Computed values

* amorphous Ta2O5 with 4.7 OH per nm², MoO2Cl2 adsorbed on a full inhibitor layer of butanethiol (bound by BuSH + OH* → C4H9S* + H2O; 3.1 per nm²), 1.27 nm² cell: ωB97M-V//r2SCAN+rVV10 (remark: not checked against measurements; includes a rearrangement of the surface; one patch of a glass that a learned potential made; the slab has a lower form) adsorption energy for molecular (undissociated) adsorption, negative if favourable -1.01 eV
* Al₂O₃-covered Al₀.₂₅Ga₀.₇₅N(0001), Al atom (bonded to 3 O at 1.75 to 1.83 Å and 1 Al at 2.54 Å; 1.5 Å from the defect's centre; 3.1 Å into the amorphous Al2O3 from the interface at the N face (000-1) of Al0.25Ga0.75N) at an O vacancy (charge 0; 2.9 Å into the amorphous Al2O3 from the interface at the N face (000-1) of Al0.25Ga0.75N) in a stack: r2SCAN ΔSCF on HSE06 geometries (remark: atoms' shifts narrowly missed their lab check; one small model of the interface; the glass has partly ordered; the frozen core made Al's shifts 12% off in test molecules) ΔEB(Al 2p) relative to the same atom in the defect-free system -0.81 eV
* amorphous SiO₂ film surface with an areal OH density of 4.1/nm², reaction CF3COOH → O2CCF3* + H* (opening one of the surface's Si-O bonds), A = 1.45 nm² per cell: r2SCAN+rVV10 (remark: not checked against measurements; one patch of a glass that a learned potential made; the slab has a lower form) ΔE, separated reactants → adsorbed products, annealed surface -0.63 eV
* a-InGaZnO₄ at a low density of 5.53 g/cm³, Ga atom (bonded to 4 O at 1.81 to 1.86 Å), pristine, quenched model 7: HSE06 on r2SCAN geometries (remark: such values missed their lab check; a learned potential made the glass) C_Q(⁷¹Ga) 12.5 MHz